Computed values

With DFT-HSE06, we obtain for a vacancy of Si in 4H-SiC (P63mc) (4H polytype, charge -2, spin 1, on the quasi-cubic site of Si, about Cs symmetry, nucleus: C with 3 Si at 1.82 Å, 3.37 Å from the atom with the most spin, mean of 2 alike) (remark: not fully relaxed) an isotropic ¹³C hyperfine coupling a of 48.1 MHz, an axial ¹³C hyperfine coupling b (A∥ = a + 2b) of 22.2 MHz, a net spin on the atom (in its Voronoi cell) of 0.503 electrons, a net s spin on the atom (in its PAW sphere) of 0.022 electrons and a net p spin on the atom (in its PAW sphere) of 0.255 electrons.
Calculations on interstitial C next to interstitial H in C (Fd-3m) (charge 0, spin 1/2, about Cs symmetry, nucleus: C with 1 H at 1.01 Å and 3 C at 1.32 to 1.44 Å, part of the defect, 1.32 Å from the atom with the most spin) with r²SCAN on HSE06 geometries (remark: in a test radical the isotropic part was over 25% off the all-electron value) yield an isotropic ¹³C hyperfine coupling a of -26.1 MHz and an axial ¹³C hyperfine coupling b (A∥ = a + 2b) of -2.23 MHz.